| Compound | Symmetry | Case | Functional | Result |
|---|---|---|---|---|
| IrFe<sub>2</sub>OsTa<sub>4</sub> | R-3m | uniaxial strain ∥ [0001]: -2.4% | PET-OMat-S (machine-learned potential) | volume 15 Å³/atom |
| InB3N4 | C2/m | on the lattice of GaB3N4 | optB88-vdW | density of states within about 0.4 eV of the Fermi level 0.086 states/eV per atom |
| IrLiCs<sub>2</sub>C<sub>6</sub>N<sub>6</sub> | Fm-3m | (001) plane strained biaxially by +1.2% | HSE06@PBE | computed band gap 6.6 eV |
| magnesium chloride | P4<sub>2</sub>/mnm | (001) plane strained biaxially by +1% | DFT-PBE | strain normal to the (001) plane -0.720 % |
| AlCo<sub>8</sub>Zr<sub>3</sub> | R3m | - | DFT-PBE | net magnetic moment 0.4 μB/atom |
| ZnMgO<sub>2</sub> | R3m | (0001) plane strained biaxially by +0.8% | DFT-PBE | volume 12 Å³/atom |
| TaScSbP | P-6m2 | - | PET-OMat-S (machine-learned potential) | bulk modulus 108 GPa |
| Nb2WMoS8 | P-6m2 | - | rev-vdW-DF2 | lattice constant a 3.244 Å; lattice constant c 24.42 Å; density 5.388 g/cm³; mean distance to the nearest neighbour 2.444 Å; shortest distance from Mo to its first shell of neighbours 2.426 Å; longest distance from Mo to its first shell of neighbours 2.426 Å |